Calculated properties

Q: What does r2SCAN give for Ni replacing Au (site 2 of 3) in Ga3CuAu4La2 [P-4m2, #115] (substituted fraction x = 1/16)?
A: The density of states within about 0.4 eV of the Fermi energy is 0.540 states/eV per atom.

Q: What does HSE06 give for Cd replacing Zn (site 1 of 3) in Zn11Yb [I4_1/amd, #141] (substituted fraction x = 1/22)?
A: The density of states within about 0.4 eV of the Fermi energy is 0.165 states/eV per atom.

Task: estimate the r2SCAN result for LaSbO4 [C2/c, #15].
Answer: volume per atom 13.9 Å³/atom

Task: estimate the r2SCAN result for AuPd5 [Cmmm, #65].
Answer: density of states within about 0.2 eV of the Fermi energy 1.659 states/eV per atom

Q: What does PBEsol give for the (11-20) facet of HfBaAs2 [P6_3/mmc, #194] (thickness t = 10.0 Å)?
A: The surface formation energy is 0.91 J m⁻².

Q: What does PBEsol give for Al4Ti2Hf [I4/mmm, #139]?
A: The incompressibility is 119 GPa.

Q: What does r2SCAN give for Pd replacing W in hP12-WB2 [P6_3/mmc, #194] (with 25% palladium)?
A: The unit-cell parameter a is 3.000 Å, the lattice constant c is 14.26 Å, the average nearest-neighbor distance at the 10-coordinate dopant site is 2.482 Å and the relative change in volume per atom is 1.456 %.

Q: What does mBEEF give for the (11-20) surface of Sc2SbS [R3m] (5.6 Å film)?
A: The density of states within about 0.2 eV of the Fermi energy is 0.610 states/eV per atom.

Q: What does r2SCAN give for Sn2Ta [I4/mcm, #140]?
A: The unit-cell parameter a is 6.944 Å, the lattice constant c is 5.546 Å, the mass density is 10.39 g cm⁻³, the mean nearest-neighbour (NN) spacing is 2.896 Å and the shortest interatomic contact is 2.773 Å.

Q: What does EV93 give for the (11-20) facet of ordered AlAs0.25Sb0.75 [P3m1, #156] (thickness t = 4.3 Å)?
A: The ionization potential (IP) is 5.07 eV.

Task: estimate the r2SCAN result for the (110) surface of MnNiSn [F-43m] (4.1 Å film).
Answer: surface formation energy 1.33 J m⁻²

Q: What does SCAN+rVV10 give for neutral In on the Pd site (site 3 of 3) in Sn3InPd4Ba2 [P-4m2, #115] (30-site supercell)?
A: The density of states within about 0.4 eV of the Fermi energy is 0.518 states/eV per atom.

Q: What does HSE06 give for the (100) facet of Au2RhSc [I-4m2, #119] (thickness t = 6.1 Å)?
A: The density of states within about 0.2 eV of the Fermi energy is 0.370 states/eV per atom.

Task: estimate the mBEEF result for the (010) facet of Al5Rh6Ti [Cmmm, #65] (thickness t = 12.6 Å).
Answer: workfunction 5.07 eV

Q: What does rVV10 give for CaRh2GeP [I4mm]?
A: The density of states within about 0.2 eV of the Fermi energy is 0.531 states/eV per atom.

Task: estimate the PBEsol+D3(BJ) result for the (001) facet of ordered Sn0.25Ge0.75 [Cmcm, #63] (8.3 Å thick hydrogen-passivated film).
Answer: EA 3.64 eV